When an O atom (bonded to 3 In and 1 Zn; 2.99 Å from the defect) at interstitial H (charge +1; as a hydroxyl; nearest metals Zn at 2.2 Å, Zn at 2.4 Å, Zn at 2.7 Å, In at 2.7 Å and In at 2.9 Å) in amorphous InGaZnO<sub>4</sub> (a-InGaZnO<sub>4</sub>) is calculated with LAK on r²SCAN geometries (remark: such values missed their lab check; a learned potential made the glass), the NQCC C_Q for ¹⁷O is -2.63 MHz. We ran transition-state theory on r²SCAN+rVV10 on MoO2Br2 adsorbed on a full inhibitor layer of acetic acid (bound by AcOH + OH* → C2H3O2* + H2O; 3.4 per nm²) on amorphous SiO2 with 4.1 OH per nm² (1.45 nm² cell, gas at 10 Pa) (remark: not checked against measurements; one patch of a glass that a learned potential made; the slab has a lower form; with estimated vibrations) and found that its log10(θ) at adsorption-desorption equilibrium for the intact molecule, 400 °C, reactions ignored is -7.3. When EtCp/Ir(111) (supercell area of 1.61 nm²) is calculated with rev-vdW-DF2, the work function of the adsorbate-covered surface at 0.6 per nm² is 4.85 eV, the mean net charge per adsorbate from Bader analysis, coverage 0.6 per nm² is -0.04 e, the work function of the adsorbate-covered surface at 1.2 per nm² is 4.25 eV, the mean net charge per adsorbate from Bader analysis, coverage 1.2 per nm² is -0.12 e, the work function of the adsorbate-covered surface at 1.9 per nm² is 3.85 eV and the mean net charge per adsorbate from Bader analysis, coverage 1.9 per nm² is -0.17 e. When the band of the scissor of NH2 bonded to Si (one mode per cell) at the reacting site after the step N-HfCl3* + NH3 → N-HfCl2(NH2)* + HCl (earlier: HfCl4 binds at N-H and loses Cl as HCl) on β-Si3N4(0001) with 6.0 NH2 and 6.0 NH per nm² (1.5 nm² cell) is calculated with r²SCAN+rVV10 (remark: not checked against measurements; the product may have lower forms), the integrated IR absorption intensity per cell, polarised along the surface normal is 23 km/mol. We ran transition-state theory on optB88-vdW//r²SCAN+rVV10 on the reaction MoCl5 → MoCl4* + Cl* at a full inhibitor layer of bis(dimethylamino)dimethylsilane (bound by SiMe2(NMe2)2 + H* → SiC4H12N* + C2H7N; 1.7 per nm²) on amorphous HfO<sub>2</sub> with 6.7×10¹⁴ OH/cm² (lateral cell area 1.19 nm², under 10 Pa of gas) (remark: not checked against measurements; a higher saddle may lie on the way; a surface atom is drawn up, over an unknown barrier; an unconfirmed saddle; one patch of a glass that a learned potential made; the product can fall back, so it assumes a further step that takes 1 s; with estimated vibrations) and found that its log10(r<sub>net</sub> / s⁻¹) per site at 250 °C, competing reactions neglected is 2.2, its log10(r<sub>net</sub> / s⁻¹) per site at 400 °C, competing reactions neglected is 0.7 and its log10(r<sub>net</sub> / s⁻¹) per site at 550 °C, competing reactions neglected is -1.8. We ran RPBE//rev-vdW-DF2 on BCl<sub>3</sub>/Rh(111) (remark: the same calculation in rev-vdW-DF2 missed its lab check) and found that its E<sub>ads</sub> (negative if bound) is -0.04 eV and its formation energy E<sub>f</sub> with respect to gaseous HCl, BH<sub>3</sub> and H<sub>2</sub> is -2.17 eV. We ran r²SCAN+rVV10 on AlCl3 adsorbate on Si(111) with a complete Si–F termination layer (intact molecule, surface coverage 0.87 nm^-2) (remark: an idealized termination) and found that its shortest Al-F bond length between adsorbate and surface is 1.98 angstrom and its largest change in Al-Cl bond length on adsorption is 0.021 angstrom. We ran LAK + Landauer transport on Al guest atoms at the symmetric (10-11)[1-210] tilt boundary of hcp Ru (substitutional at Ru site, 1.52 solute atoms/nm²) (remark: the same calculation in r2SCAN missed its lab check on pure metals' clean boundaries; may not be converged) and found that its segregation-induced change in GB specific resistance is 0.183 fΩ m², its area-normalized resistance is 0.471 fΩ m², its mean reflection coefficient for electrons is 43.4 % and its Landauer conductance divided by cross-sectional area is 0.9220 ×10¹⁵ S/m². We ran harmonic transition-state theory on r²SCAN+rVV10//rev-vdW-DF2 on the reaction of adsorbed MoOCl<sub>4</sub> with adsorbed AlH<sub>3</sub> to form adsorbed AlH<sub>3</sub>Cl and MoOCl<sub>3</sub> on Mo(110) (remark: the same calculation in rev-vdW-DF2 missed its lab check on barriers; a bond is so stretched that an adsorbate may be little more than its pieces; the barrier may be far too high, as the path may not begin at the reactant's lowest pose; only an estimate, as no saddle converged) and found that its log10 k<sub>b</sub> (s⁻¹ per site, unit coverages) at 300 °C is 0.4. We ran ωB97M-V//PBE0-D3(BJ) on the gas-phase reaction YBr3 → YBr2 + Br (remark: not checked against measurements) and found that its bond dissociation enthalpy at 298 K is 446.3 kJ/mol, its Gibbs energy change on reaction at 298 K and 1 bar is 406 kJ/mol, its Gibbs energy change on reaction at 500 K and 1 bar is 376 kJ/mol and its Gibbs energy change on reaction at 700 K and 1 bar is 347 kJ/mol. We ran r²SCAN+rVV10 on pseudomorphic Nb/Pd(110) (remark: this method missed its lab check on wetting; the slab's magnetism may be an artefact) and found that its energy per atom to bury the first monolayer beneath the top substrate layer is -0.99 eV. We ran CCSD(T)//ωB97X-D3(BJ) on the gas-phase dissociative ionization e⁻ + 4-ClC6H4NH2 → C6H4Cl (SMILES Clc1cc[c]cc1) + NH2⁺ + 2 e⁻ (parent molecule: 4-chloroaniline) and found that its thermodynamic threshold (T = 0 K) is 15.55 eV.